DFT results

formula  space group  case  measured  method  remark  result
Cr3CoS4Br4  -  sheet, +2.4% uniaxial strain along a shortest lattice vector  -  DFT (PBE)  -  maximum spin magnetic moment on a single atom 2.869 μB; energy difference ΔE with respect to the unstrained lattice 4.707 meV per atom; σ$_{2D}$ (uniaxial, tensile positive) 2.239 N/m
NiO (nickel oxide)  R-3m  -  ordered moment 1.8 μB (NaCl type, rhombohedrally distorted, for Ni)  AM05  -  maximum spin magnetic moment on a single atom 1.256 μB
Co$_{2}$Na$_{2}$B$_{2}$O$_{7}$  P-31c  -  -  DFT (r2SCAN)  -  maximum spin magnetic moment on a single atom 3.000 μB
RuZrBa$_{2}$O$_{6}$  Cmmm  in the Ba$_{2}$TiRuO$_{6}$ lattice  -  DFT (PBE)  doubtful  maximum spin magnetic moment on a single atom 0.705 μB
MnSrAs$_{2}$O$_{7}$  P-1  -  -  PBE+U  -  maximum spin magnetic moment on a single atom 4.640 μB
AgMnVO5  Pmn21  -  -  PBE+U  -  maximum spin magnetic moment on a single atom 3.720 μB
Zn2CrNi3O8  R-3m  -  -  PBE+U  -  maximum spin magnetic moment on a single atom 2.710 μB
MnZnBr4  P2/m  -  -  rev-vdW-DF2  -  maximum spin magnetic moment on a single atom 4.385 μB
MnCd$_{2}$O$_{4}$  Fmmm  -  -  DFT (r2SCAN)  -  maximum spin magnetic moment on a single atom 2.690 μB
Ga$_{8}$Fe$_{3}$Lu$_{3}$  Immm  -  -  DFT (PBE)  -  maximum spin magnetic moment on a single atom 2.330 μB
ScFeLa$_{2}$O$_{6}$  P4/mmm  -  -  DFT (r2SCAN)  doubtful  maximum spin magnetic moment on a single atom 3.282 μB
FeAlF5  Immm  +1.5% uniaxial strain along [010]  -  DFT (PBEsol)  -  maximum spin magnetic moment on a single atom 3.561 μB; energy difference ΔE with respect to the unstrained lattice 0.749 meV per atom; axial stress under uniaxial loading (tensile positive) 2.049 GPa
Ni$_{3}$Fe$_{9}$O$_{16}$  Pmm2  -  -  DFT (r2SCAN)  -  maximum spin magnetic moment on a single atom 4.070 μB
Al$_{13}$Co$_{4}$Si$_{4}$  F-43m  -  -  DFT (PBE)  -  maximum spin magnetic moment on a single atom 0.000 μB
MgMnCl$_{2}$Br$_{2}$  C2/m  -  -  r2SCAN0  -  maximum spin magnetic moment on a single atom 4.557 μB
MnGeS$_{2}$  C2/m  ε$_{biax}$ = -0.5% in the (001) plane  -  WC  -  maximum spin magnetic moment on a single atom 4.126 μB
VMnP$_{2}$O$_{8}$  P2$_{1}$/m  -  -  PBE+U  -  maximum spin magnetic moment on a single atom 4.620 μB
Ba2MoCrO6  I4/mmm  -  -  DFT (r2SCAN)  -  maximum spin magnetic moment on a single atom 2.670 μB
Mn$_{2}$RuSr$_{3}$O$_{9}$  P6$_{3}$/mmc  -  -  PBE+U  -  maximum spin magnetic moment on a single atom 3.420 μB
Cr$_{2}$SrBaO$_{6}$  P6$_{3}$/mmc  -  -  PBE+U  -  maximum spin magnetic moment on a single atom 2.040 μB
CrAg$_{4}$F$_{7}$  F-43m  -  -  DFT (r2SCAN)  -  maximum spin magnetic moment on a single atom 2.880 μB
FeCr$_{2}$As$_{12}$  P2$_{1}$/c  -  -  DFT (PBE)  -  maximum spin magnetic moment on a single atom 2.190 μB
Cu$_{2}$SiO$_{4}$  I-42m  -  -  hybrid DFT (HSE06)  not the ground state  maximum spin magnetic moment on a single atom 0.769 μB
AgMn6VO12  R-3  -  -  PBE+U  -  maximum spin magnetic moment on a single atom 3.950 μB